crystal & space group & functional & colour CIELAB (L*) & colour CIELAB (a*) & colour CIELAB (b*) & colour CIELAB (C*) \\
\hline
MgCoPd6 & P4/mmm & DFT-r2SCAN & 83 & 2 & 1 & 2 \\